| formula | space group | case | theory | remark | result |
|---|---|---|---|---|---|
| beta-gallium(II) sulfide | - | S vacancy (V(S)), at the allowed chemical potentials that minimize its formation energy | r2SCAN+rVV10 with HSE06 band edges | - | formation energy with Fermi level in mid gap 1.59 eV |
| cubic GaP (gallium phosphide) | #216 | Li diffusing interstitially, zinc-blende, singly positive | HSE | - | migration barrier (in all three dimensions) 0.65 eV |
| monoclinic C6H8CdN10O4 (1 1 -1) | #15 | outermost layer H (out of NH), subsurface H (out of CH), N (out of ON), Cd, O (out of ON), C (out of CH), CO, N (out of NH) and NH2, from the bulk band edges | HSE | - | electron affinity 1.48 eV |
| diamond cubic Si | Fd-3m | S on Si's site | HSE | - | net spin moment (charge +2) 0 μB; net spin moment (charge +1) 1 μB; net spin moment (charge 0) 0 μB |
| Ge0.75Zn0.25Se | Pnma | random alloy | HSE | - | gaps to the conduction edge at other points (Γ) 2.05 eV; gaps to the conduction edge at other points (near k = (0, 0.31, 0.23)) 2.13 eV |
| orthorhombic AgLaBaSe2S (0 0 1) | #63 | outermost layer half a layer of BaAgS, subsurface Se | r2SCAN+rVV10 | - | surface energy 0.77 J/m2 |
| RbBS3 | P21/c | P on S's site, site 4e at 0.43 0.68 0.67, in the growth that favours it most | r2SCAN with HSE06 band edges | - | formation energy with Fermi level in mid gap 1.77 eV |
| ZrO2 | P42/nmc | interstitial F | HSE | - | transition level above valence band (+3/+1) 1.41 eV; transition level below conduction band (+3/+1) 4.31 eV; transition level above valence band (+1/-1) 2.08 eV; transition level below conduction band (+1/-1) 3.64 eV |
| hexagonal Sr3SbBO3 | #194 | O vacancy (V(O)) | r2SCAN with HSE06 band edges | - | emission width at 300 K (electron capture at charge +1) 0.64 eV |
| monoclinic hafnium oxide | - | pair made of a F interstitial and Si at the Hf position (F(i)–Si(Hf)) | HSE | some electrons of Si_Hf–F_i(-3) may be the host's own; Si_Hf–F_i can rearrange into a lower defect | metastable transition level above valence band (-2/-3) 5.06 eV; metastable transition level below conduction band (-2/-3) 0.63 eV |
| orthorhombic NiTa2TeSe4 | #63 | - | r2SCAN+rVV10 | - | exfoliation energy 19.3 meV/Å²; exfoliation energy 67 meV/atom; exfoliation energy from a better stacking 20.2 meV/Å²; layer states at Fermi level 0.25 per eV per atom; layer band overlap 0.12 eV |
| tetragonal U2O2Te (1 0 3) | #139 | outermost layer O, subsurface U | r²SCAN | - | work function 2.76 eV |